Computed values

melt-quenched amorphous InGaZnO$_{4}$ (quench rate 3 K/ps), O atom (bonded to 1 In and 2 Zn; 2.98 Å from the defect) at interstitial H (charge +1; as a hydroxyl; nearest metals Ga at 2.4 Å, In at 2.6 Å, Zn at 2.7 Å, Zn at 2.7 Å and Ga at 2.9 Å); HSE06 on r2SCAN geometries (remark: such values missed their lab check; a learned potential made the glass; the sign means little, as η is near 1); C_Q(¹⁷O): -5.27 MHz